Computed values

perovskite calcium manganate (Pnma) was studied in r2SCAN+U, where its density equals 4.61 g/cm3 and its formation energy ΔE_cp relative to the most competing phases equals 12 meV atom⁻¹. Al2Ti6N9H2 (P-3m1) was studied in r²SCAN, where its density equals 4.31 g/cm3, its energy of cohesion equals 5.96 eV per atom and its Fermi-level density of states equals 0.25 per eV per atom. Ca2Au2Pb (P4/mbm) was studied in r²SCAN, where its density equals 9.09 g/cm3, its formation energy ΔE_cp relative to the most competing phases equals -20 meV atom⁻¹, its energy of cohesion equals 3.53 eV per atom and its Fermi-level density of states equals 0.39 per eV per atom. Na3W2O7 (Cmc21) was studied in GGA-PBEsol, where its density equals 6.26 g/cm3, its formation energy ΔE_cp relative to the most competing phases equals 29 meV atom⁻¹ and its Fermi-level density of states equals 0.30 per eV per atom. Within r2SCAN+rVV10, Ru2HfGe (Fm-3m) is found to have a density of 12.65 g/cm3, a formation energy ΔE_cp relative to the most competing phases of -86 meV atom⁻¹ and an energy of cohesion of 6.75 eV per atom. Within r²SCAN, LiZnGaSi3AsSe (R-3m) is found to have a density of 3.84 g/cm3, a formation energy ΔE_cp relative to the most competing phases of 81 meV atom⁻¹ and an energy of cohesion of 3.57 eV per atom. Na4ScAs (P4/nmm) was studied in r²SCAN, where its density equals 1.84 g/cm3, its formation energy ΔE_cp relative to the most competing phases equals 27 meV atom⁻¹, its energy of cohesion equals 2.37 eV per atom and its Fermi-level density of states equals 0.37 per eV per atom. MnCo3 (Fm-3m) was studied in r²SCAN, where its density equals 8.36 g/cm3, its formation energy ΔE_cp relative to the most competing phases equals 18 meV atom⁻¹, its energy of cohesion equals 4.45 eV per atom and its Fermi-level density of states equals 0.65 per eV per atom. Experiment gives CoBe5 (phase not stated) a density of 3.446 g/cm³ (X-ray density). CoBe5 (F-43m) was studied in r²SCAN, where its density equals 3.61 g/cm3, its formation energy ΔE_cp relative to the most competing phases equals 10 meV atom⁻¹, its energy of cohesion equals 4.10 eV per atom and its Fermi-level density of states equals 0.42 per eV per atom. In experiments on TlBiTe2 (rhombohedral, R-3m), the density is 8.06 g/cm³ (experimental density). Within r2SCAN+rVV10, TlBiTe2 (thallium bismuth telluride) (P6_3/mmc) is found to have a density of 7.95 g/cm3, a formation energy ΔE_cp relative to the most competing phases of 10 meV atom⁻¹ and an energy of cohesion of 2.81 eV per atom. Cs2AgTaTe4 (Fddd) was studied in r2SCAN+rVV10, where its density equals 5.50 g/cm3 and its energy of cohesion equals 3.68 eV per atom. Within r²SCAN, Sc2AsS (P4/mmm) is found to have a density of 4.27 g/cm3, a formation energy ΔE_cp relative to the most competing phases of 3 meV atom⁻¹, an energy of cohesion of 5.33 eV per atom and a Fermi-level density of states of 0.35 per eV per atom. MgGa2SnAs4 (I-4) was studied in r2SCAN+rVV10, where its density equals 4.88 g/cm3, its formation energy ΔE_cp relative to the most competing phases equals 20 meV atom⁻¹ and its energy of cohesion equals 3.35 eV per atom. Within r2SCAN+rVV10, LiMg4Ru2H13 (P6_3/mmc) is found to have a density of 3.10 g/cm3, a formation energy ΔE_cp relative to the most competing phases of 3 meV atom⁻¹ and an energy of cohesion of 3.05 eV per atom. ScNi4As2 (P4_2/mnm) was studied in r²SCAN, where its density equals 7.76 g/cm3, its formation energy ΔE_cp relative to the most competing phases equals -20 meV atom⁻¹, its energy of cohesion equals 4.65 eV per atom and its Fermi-level density of states equals 0.58 per eV per atom. HgMo3Se6 (C2/m) was studied in r2SCAN+rVV10, where its density equals 7.09 g/cm3, its formation energy ΔE_cp relative to the most competing phases equals 26 meV atom⁻¹ and its energy of cohesion equals 4.15 eV per atom. Within r²SCAN, V2Mo2C3 (C2/m) is found to have a density of 7.22 g/cm3, an energy of cohesion of 6.52 eV per atom and a Fermi-level density of states of 0.517 per eV per atom. ordered Mg0.5Hg0.5Sb2 (F222) was studied in r2SCAN+rVV10, where its density equals 6.30 g/cm3, its formation energy ΔE_cp relative to the most competing phases equals 72 meV atom⁻¹ and its energy of cohesion equals 2.35 eV per atom. Pm3Zn2 (P4/mmm) was studied in r²SCAN, where its density equals 7.14 g/cm3, its formation energy ΔE_cp relative to the most competing phases equals 11 meV atom⁻¹ and its Fermi-level density of states equals 0.90 per eV per atom. As measured, RhBi3 (Pnma) has a density of 11.34 g/cm³ (powder, 293 K, annealed at 250 C, immersion in CCl4). Within vdW-DF-cx, RhBi3 (Pnma) is found to have a density of 11.43 g/cm3 and a Fermi-level density of states of 0.55 per eV per atom. Within r2SCAN+rVV10, Ru2GeTe (Pmc2_1) is found to have a density of 9.89 g/cm3, an energy of cohesion of 5.08 eV per atom and a Fermi-level density of states of 0.19 per eV per atom. Within r2SCAN+U, Ti3Ta2V4WO20 (Cmmm) is found to have a density of 6.24 g/cm3 and a formation energy ΔE_cp relative to the most competing phases of 2 meV atom⁻¹. CaMgMn2O4 (Cmmm) was studied in r²SCAN, where its density equals 4.48 g/cm3, its formation energy ΔE_cp relative to the most competing phases equals 50 meV atom⁻¹ and its energy of cohesion equals 5.16 eV per atom. stage-1 LiC6 was studied in r²SCAN, where its density equals 2.22 g/cm3, its formation energy ΔE_cp relative to the most competing phases equals 2 meV atom⁻¹, its energy of cohesion equals 6.78 eV per atom and its Fermi-level density of states equals 0.15 per eV per atom.